Computed values

According to r²SCAN, Sc5NiZn4 (space group P4/mmm) has an interband ε2 at 0.5 eV of 18, an interband ε2 at 0.75 eV of 16, an interband ε2 at 1 eV of 14, an interband ε2 at 1.25 eV of 11, an interband ε2 at 1.5 eV of 14 and an interband ε2 at 2 eV of 13.
According to r²SCAN, Au1 Pd7 (space group No. 225) has an interband ε2 at 3 eV of 9.3 and an interband ε2 at 5 eV of 4.9.
At the r²SCAN level, Al1 Ba1 Ni2 (space group No. 59) shows an interband ε2 at 0.5 eV of 43, an interband ε2 at 0.75 eV of 24, an interband ε2 at 1 eV of 27, an interband ε2 at 1.25 eV of 27, an interband ε2 at 1.5 eV of 19 and an interband ε2 at 2 eV of 15.
According to r²SCAN, Al2 Cr1 Mn1 (space group No. 99) has an interband ε2 at 0.5 eV of 31, an interband ε2 at 0.75 eV of 24, an interband ε2 at 1 eV of 25, an interband ε2 at 1.25 eV of 24, an interband ε2 at 1.5 eV of 28 and an interband ε2 at 2 eV of 22.
According to r²SCAN, Sr3Ag3Zn8 (space group Immm) has an interband ε2 at 0.5 eV of 96, an interband ε2 at 0.75 eV of 53, an interband ε2 at 1 eV of 45, an interband ε2 at 1.25 eV of 35, an interband ε2 at 1.5 eV of 27 and an interband ε2 at 2 eV of 13.
According to r²SCAN, F1 P1 Ru1 Sr1 (space group No. 129) has an interband ε2 at 0.5 eV of 0.02, an interband ε2 at 0.75 eV of 1.3, an interband ε2 at 1 eV of 3.1, an interband ε2 at 1.25 eV of 3.3, an interband ε2 at 1.5 eV of 4.1 and an interband ε2 at 2 eV of 13.
At the r²SCAN level, La1 Ni1 (space group No. 63) shows an interband ε2 at 3 eV of 14 and an interband ε2 at 5 eV of 5.7.
At the r²SCAN level, As1 Ge2 Ti6 (space group No. 189) shows an interband ε2 at 0.5 eV of 58, an interband ε2 at 0.75 eV of 41, an interband ε2 at 1 eV of 36, an interband ε2 at 1.25 eV of 44, an interband ε2 at 1.5 eV of 36 and an interband ε2 at 2 eV of 16.